{"compound": "CrPb₂SrF₈", "space_group": "P1̄", "method": "r2SCAN+U", "Curie temperature (Tc) [K]": 1.6, "T_MFA [K]": 8.4, "ΘCW [K]": 8.4, "spin-wave bandwidth [meV]": 2.2, "quadratic spin-wave dispersion coefficient [meV Å²]": 0.69, "magnetic exchange stiffness (Aex) [pJ/m]": 0.01}
{"compound": "In₆PdLa", "space_group": "P4/mmm", "method": "r2SCAN", "atomic volume [Å3/atom]": 25.2}
{"compound": "TlNiC₂O₆", "space_group": "R3̄", "method": "r2SCAN+U", "electron eff. mass (ab plane) [m_e]": 2.1, "effective mass of electrons along the crystallographic c axis [m_e]": 7.8}
{"compound": "PtCu₂F₆", "space_group": "C2/c", "method": "r2SCAN+U+rVV10", "absolute local spin moment on Cu including SOC [μB]": 0.69, "net spin moment with SOC [μB per formula unit]": 1.82}
{"compound": "Rh₆Mg₅Te", "space_group": "Cmmm", "method": "r2SCAN", "average QTAIM charge of Mg [e]": 1.59, "average QTAIM charge of Rh [e]": -1.36, "average QTAIM charge of Te [e]": 0.18}
{"compound": "C₁₆H₁₂O₃", "space_group": "P2₁", "method": "r2SCAN+rVV10", "a-axis hole effective mass [m_e]": 4.9, "effective mass of holes in the b direction [m_e]": 6.0, "mh* (⊥ ab plane) [m_e]": 44}
{"compound": "Zn₄ScCa", "space_group": "F4̄3m", "method": "r2SCAN", "absorption cross section per unit volume of a small sphere in water from 400 to 700 nm [μm²/μm³]": 29, "absorption cross section per unit volume of a small sphere in water from 700 to 1350 nm [μm²/μm³]": 3.5}
{"compound": "Yb(CH₃ON)₂(HCO₂)₃", "space_group": "C2", "method": "r2SCAN", "G [GPa]": 16.3, "Young modulus [GPa]": 43.1, "Poisson ratio (ν)": 0.32, "theoretical density [g cm⁻³]": 2.73, "bulk modulus of elasticity [GPa]": 38.4, "universal anisotropy index A^U": 0.61}